Computed values

## AuCo4Al5 (space group Cm)
EAM (force field) results
remark: doubtful: it relaxed to a cell whose proportions differ from the given one's by over 8%
lowest zone-centre optic mode frequency (negative when imaginary): -28.17 1/cm

## CoPt (space group #44)
DFT (PBEsol) results
crystallographic density D_x: 16.31 g/cc
average nearest-neighbor distance ⟨d_NN⟩: 2.572 Å
lattice constant a: 3.716 Å
cell length b: 3.764 Å
c-axis length: 14.79 Å
mean bond length between the Co site and its 12 nearest neighbours: 2.619 Å
experimental value: CoPt (P4/mmm): density = 15.5 g/cm³

## FeCo2Te4 (space group #12), at 5 GPa
DFT (PBE) results
distance from tellurium to the furthest atom in its first coordination sphere: 2.618 Å
dilatation ΔV/V: -5.627 %

## V6GaSi (space group Pm-3), -4.5% biaxial strain in the (001) plane
DFT (PBEsol) results
volume: 12.3 Å³/atom

## VWMoS6, 2D sheet, in the NbWMoS6 lattice
r2SCAN meta-GGA results
WF: 5.96 eV

## Ga2AlAs3 (space group Imm2)
SCAN results
remark: doubtful: it includes the strain energy of another functional's geometry
formation energy: -0.44 eV/atom

## HfTi3O8 (space group #12), uniaxial strain ∥ [001]: +1.5%
HSE06 hybrid DFT results
calculated minimum direct energy gap: 3.474 eV

## PbSi9 (space group #160)
DFT (PBE) results
lattice constant a: 3.951 Å
c-axis length: 49.02 Å
crystallographic density D_x: 3.457 g/cc
average nearest-neighbor distance ⟨d_NN⟩: 2.390 Å
shortest center-to-vertex distance in the Si coordination polyhedron: 2.345 Å
distance from silicon to the furthest atom in its first coordination sphere: 2.688 Å